Compound & Symmetry & Theory & Remark & Net moment [μB per atom] \\
\hline
GaSb(BO3)2 & C2 & HSE06 & - & 0.00 \\
Ru4Rh5 & I4/mmm & r2SCAN & - & 0.00 \\
Al15TiW8O48 & P312 & r2SCAN & - & 0.01 \\
Ce2(CN2)NCl & Cmmm & r2SCAN & the magnetic order is undecided & 0.29 \\
Bi3SiS6 & P-1 & r2SCAN+rVV10 & - & 0.00 \\
NiSb2O6 & P42/mnm & r2SCAN & - & 0.00 \\
PoO2 & Fm-3m & r2SCAN & - & 0.00 \\
antiperovskite Lu3InN & - & r2SCAN & - & 0.00 \\
CoNi7Si8 & P-1 & r2SCAN & - & 0.00 \\
ErPdZn & P-62m & r2SCAN & 4f moments left out & 0.00 \\
Sc2Zn3Al3 & Pmmm & r2SCAN+rVV10 & - & 0.00 \\
MoRu2 & C2/m & r2SCAN & - & 0.00 \\
Dy2SbSe & Pmmn & r2SCAN & 4f moments left out & 0.00 \\
SnGe4O9 & C2 & HSE06 & - & 0.00 \\
Mn2FeCo & F-43m & r2SCAN & the magnetic order is undecided & 1.08 \\
Ti3B3N & Cmcm & r2SCAN & - & 0.00 \\
211 MAX phase chromium aluminum carbide & - & r2SCAN & - & 0.00 \\
Mn3Al2Ge & Cmmm & r2SCAN & - & 0.00 \\
Sc4AsSe2 & Cmcm & r2SCAN & - & 0.00 \\
Ca3Au2In3 & P-62m & r2SCAN & - & 0.00 \\
GdMnAl4 & Cmcm & r2SCAN & - & 0.00 \\
PdAl4Si & R-3m & r2SCAN & - & 0.00 \\
CuAsO4 & C2/c & r2SCAN & - & 0.00 \\
Sn3GeO5 & P21 & r2SCAN & - & 0.00 \\